Simulation summary

PBEsol on r2SCAN+rVV10 geometries run on freestanding HfO2 membrane with (010) faces and 8 cation layers, derived from the antipolar orthorhombic Pbca polymorph, indexed on a 10.0 × 5.2 × 5.0 Å cell, bare (remark: not checked against measurements) finished: specific surface energy (mean of both faces) = 1.81 J/m^2, energy difference E − E_m (m: bulk monoclinic P21/c phase) = 398.0 meV per cation, polymorph energy of the bulk from which the slab was cut, measured from the monoclinic (P21/c) bulk = 42.3 meV per cation, vacuum-level difference ΔE_vac between the two sides (absolute value) = 0.00 eV